Simulation summary

NaSr2CeS4 (space group P2/m) / r²SCAN+rVV10 / average net Bader charge per Na atom: 0.86 e / average net Bader charge per Sr atom: 1.51 e / average net Bader charge per Ce atom: 1.88 e / average net Bader charge per S atom: -1.44 e
Ga8NiLa2 (space group P4/mmm, No. 123) / r2SCAN / average net Bader charge per La atom: 1.23 e / average net Bader charge per Ni atom: -0.53 e / average net Bader charge per Ga atom: -0.24 e
WCe4O10 (space group I4/m, No. 87) / r²SCAN+U / average net Bader charge per Ce atom: 2.42 e / average net Bader charge per W atom: 2.53 e / average net Bader charge per O atom: -1.22 e
Rb3Pu3SnTe8 (space group R-3m) / r²SCAN+rVV10 / average net Bader charge per Rb atom: 0.79 e / average net Bader charge per Pu atom: 1.62 e / average net Bader charge per Sn atom: 0.88 e / average net Bader charge per Te atom: -1.01 e